DFT results

Crystal; Case; Functional; Remark; Result
N2H4* → NH2NH* + H*, Ru(0001), 1.9 chd nm⁻² precoverage; 1.59 nm² cell, chd: 1,3-cyclohexadiene; optB88-vdW//rev-vdW-DF2; "the same calculation in rev-vdW-DF2 missed its lab check on clean surfaces' barriers; any barrier to entering the layer is left out"; apparent activation energy relative to the gas-phase reactant -0.50 eV
AlN; Si-Sc pair (Si_Al–Sc_Al), charge 0, spin 1/2, about C1 symmetry, nucleus: N with 4 Al at 1.86 to 1.90 Å, 3.58 Å from the atom with the most spin; r2SCAN on HSE06 geometries; -; "¹⁴N NQCC -0.13 MHz; spin density integrated over the atom's Voronoi cell 0.062 electrons"